Computed values

Q: What does MACE-MPA-0 (machine-learned potential) give for the (11-20) surface of theta-TaN (P-6m2) (10.2 Å film)?
A: The E_surf is 2.66 J m⁻².

Task: estimate the LDA result for the (110) surface of Ti2NbN3 (I4/mmm) (6.4 Å film) (remark: doubtful: it includes the strain energy of another functional's geometry).
Answer: E_surf 1.81 J m⁻²

Task: estimate the PBE result for the (10-10) surface plane of trigonal VMoAs2 (P-3m1, #164) (8.6 Å slab).
Answer: E_surf 1.32 J m⁻²

Q: What does revTPSS give for the (010) surface plane of orthorhombic YSc4N5 (Immm, #71) (9.2 Å slab) (remark: doubtful: it includes the strain energy of another functional's geometry)?
A: The E_surf is 1.25 J m⁻².

Task: estimate the LDA result for the (100) surface plane of tetragonal CaMn2Ge2 (I4/mmm, #139) (3.9 Å slab) (remark: doubtful: it includes the strain energy of another functional's geometry).
Answer: E_surf 1.71 J m⁻²

Task: estimate the LDA result for the (10-10) surface plane of hcp Sc (11.5 Å slab) (remark: doubtful: it includes the strain energy of another functional's geometry).
Answer: E_surf 1.33 J m⁻²

Q: What does PBE give for the (100) surface plane of orthorhombic HfPtGe2 (Pmn21, #31) (5.7 Å slab) (remark: doubtful: it includes the strain energy of another functional's geometry)?
A: The E_surf is 1.28 J m⁻².

Task: estimate the PBEsol result for the (0001) surface plane of β-Si3N4 (P63/m, #176) (4.4 Å slab) (remark: doubtful: it includes the strain energy of another functional's geometry).
Answer: E_surf 3.03 J m⁻²
In the lab, Si3N4 (phase not stated) shows a mean surface energy of 1.8 J/m² (clean powder).

Task: estimate the LDA result for the (010) surface plane of orthorhombic SiO2 (Pna21, #33) (17.8 Å slab) (remark: doubtful: it includes the strain energy of another functional's geometry).
Answer: E_surf 2.08 J m⁻²
In the lab, SiO2 (phase not stated) shows a mean surface energy of 0.307 J/m² (silica).

Q: What does PET-OMAD-S (machine-learned potential) give for the (010) surface plane of monoclinic Sc2In3AlN6 (C2/m, #12) (9.6 Å slab)?
A: The E_surf is 1.84 J m⁻².

Q: What does PET-OMat-S (machine-learned potential) give for the (001) surface plane of cubic TaB (Fm-3m, #225) (4.6 Å slab)?
A: The E_surf is 2.20 J m⁻².

Task: estimate the RPBE result for the (110) surface plane of AlSb (10.9 Å slab) (remark: doubtful: it includes the strain energy of another functional's geometry).
Answer: E_surf 0.46 J m⁻²